Simulation summary

- β-Ga$_2$O$_3$, magnesium at the gallium position next to carbon at the oxygen position, charge +2, spin 1/2, on the O site with 3 Ga at a mean 1.91 Å and the Ga site with 6 O at a mean 2.00 Å, about C1 symmetry, nucleus: Ga with 4 O at 1.79 to 1.95 Å, 2.59 Å from the atom with the most spin: PBEsol on HSE06 geometries (remark: the isotropic part lacks core polarization) isotropic hyperfine parameter a(⁶⁹Ga) 156 MHz, ⁶⁹Ga anisotropic hyperfine parameter b (A∥ = a + 2b) 7.32 MHz
- wurtzite GaN, oxygen at the nitrogen position next to iron at the gallium position, charge +1, spin 5/2, about Cs symmetry, nucleus: Ga with 4 N at 1.94 to 1.95 Å, 3.2 Å from the atom with the most spin, mean of 2 alike: r2SCAN on HSE06 geometries (remark: the isotropic part lacks core polarization; in a test radical the isotropic part was over 25% off the all-electron value) isotropic hyperfine parameter a(⁶⁹Ga) 7.47 MHz, ⁶⁹Ga anisotropic hyperfine parameter b (A∥ = a + 2b) 1.25 MHz
- ZB AsGa, vacancy on the arsenic sublattice next to carbon at the arsenic position, charge -1, spin 1/2, about C1 symmetry, nucleus: Ga with 3 As at 2.48 to 2.49 Å, with the most spin: DD-PBE0 on HSE06 geometries (remark: this charge is never the stable one; the isotropic part lacks core polarization) isotropic hyperfine parameter a(⁶⁹Ga) 1821 MHz, ⁶⁹Ga anisotropic hyperfine parameter b (A∥ = a + 2b) 62.3 MHz
- diamond cubic Si (Fd-3m), Ga on Si's site next to interstitial Cr, charge 0, spin 5/2, about C3v symmetry, nucleus: Ga with 4 Si at 2.33 to 2.47 Å and 1 Cr at 2.51 Å, part of the defect, 2.51 Å from the atom with the most spin: DFT-HSE06 (remark: the isotropic part lacks core polarization) isotropic hyperfine parameter a(⁶⁹Ga) -18.9 MHz, ⁶⁹Ga anisotropic hyperfine parameter b (A∥ = a + 2b) -1.28 MHz
- zinc-blende GaP (F-43m), Ru on Ga's site, charge -1, spin 1, about C3v symmetry, nucleus: Ga with 4 P at 2.37 to 2.38 Å, 3.73 Å from the atom with the most spin, mean of 3 alike: DFT-HSE06 (remark: the ground state is unsure; the isotropic part lacks core polarization) isotropic hyperfine parameter a(⁶⁹Ga) -14.0 MHz, ⁶⁹Ga anisotropic hyperfine parameter b (A∥ = a + 2b) -0.82 MHz
- InGaZnO4 (P2/m), W on Ga's site, Ga and Zn ordered in rows, charge +1, spin 1, about Cs symmetry, nucleus: Ga with 5 O at 1.86 to 2.17 Å, 3.36 Å from the atom with the most spin, mean of 2 alike: DFT-HSE06 (remark: the isotropic part lacks core polarization) isotropic hyperfine parameter a(⁶⁹Ga) 13.8 MHz, ⁶⁹Ga anisotropic hyperfine parameter b (A∥ = a + 2b) 0.58 MHz